Simulation summary

Compound	Space group	Case	Functional	Remark	Result
In$_6$N$_5$P	#156	neutral point defect V$_{N}$ (site 4 of 5), supercell of 36 atoms	GGA-PBEsol	-	DOS near E$_F$ (about ±0.4 eV) 0.132 states/eV per atom
willemite-II trisilicon tetranitride	#220	neutral point defect V$_{N}$, supercell of 28 atoms	GGA-PBEsol	-	total spin moment per cell 1 μB; largest local magnetic moment (spin contribution) 0.044 μB
ordered TaNbMo$_{0.5}$W$_{0.5}$P$_3$	#38	-	SevenNet-0 (machine-learned potential)	-	G$_{Hill}$ 69.77 GPa; aggregate Young's modulus Y (VRH) 187.2 GPa; highest Gamma-point phonon wavenumber of the calculated cell 375.8 cm-1; energy of mixing ΔE$_{mix}$ (reference states: TaNbMoP$_3$ and TaNbWP$_3$, both in space group Amm2) -2.040 meV atom⁻¹; ν$_{VRH}$ 0.341; polycrystalline longitudinal sound velocity 5.648 km/s
Ti$_2$MoReS$_8$	#25	-	PBE+D3(BJ)	-	crystallographic density D$_x$ 5.013 g cm⁻³; mean nearest-neighbour distance 2.388 angstrom; lattice parameter a 3.176 angstrom; b-axis lattice constant 11.81 angstrom; lattice parameter c 5.600 angstrom; mean interatomic distance between titanium and its 6 nearest neighbouring atoms 2.412 angstrom
Hf$_2$Ti$_2$C$_3$N	#166	neutral point defect V$_{Ti}$, supercell of 32 atoms	r²SCAN+rVV10	doubtful	DOS near E$_F$ (about ±0.4 eV) 0.248 states/eV per atom
thortveitite-type zinc pyrovanadate(110) surface	-	slab thickness = 10.1 Å	PW91	-	theoretical minimum vertical band gap 2.431 eV
TaMo(100) surface	#65	slab thickness = 9.6 Å	GGA-PBE	doubtful: it includes the strain energy of another functional's geometry	surface energy 3.24 J/m^2
Ag$_3$Li$_3$Ga$_2$	#187	-	optB86b-vdW	-	DOS near E$_F$ (about ±0.4 eV) 0.344 states/eV per atom
HfMoN$_2$(11-20) surface	#187	slab thickness = 4.4 Å	GGA-PBE	-	surface energy 2.22 J/m^2
Mo2S2SeTe	Pm	-	GGA-PBE	-	m$_h$* (harmonic average over directions) 1.000 mₑ
zinc silicon nitride	#156	-	LDA	-	m$_h$* (harmonic average over directions) 0.733 mₑ
YInN2	I41/amd	(001) surface, 11.6 Å film	GGA-PBE	doubtful: the gap is so narrow that the bands may be crossed or inverted	theoretical minimum vertical band gap 0.256 eV